Computed values

r2SCAN+rVV10 predicts that a Sb atom (in C6H18SbSi2Zn; bonded to Zn and 2 Si) of the adsorbed product of the step O-ZnCl* + Sb(SiMe3)3 → O-Zn(Sb(SiMe3)2)* + SiMe3Cl (earlier: ZnCl2 binds at O-H and loses Cl as HCl) on α-cristobalite SiO2 (101) with silanol number α_OH = 4.9 nm⁻² (single silanols) (coverage = 0.61/nm2) (remark: the product may have lower forms) has a Sb-Zn bond distance of 2.50 angstrom, a Sb-Si bond distance of 2.59 angstrom and a perpendicular height above the outermost heavy atom of the adsorbate-free substrate of 2.6 angstrom.